Computed values

Ru(acac)2(CO)2 adsorbed on Ru(0001) precovered with 3.8 NH per nm², 1.59 nm² cell, acac: acetylacetonate by rev-vdW-DF2 → longest intra-adsorbate Ru-C bond length 2.15 Å